Q: What does HSE give for monoclinic Tl3CrBr6 (thallium chromium bromide) [No. 14]?
A: The calculated band gap is 2.18 eV.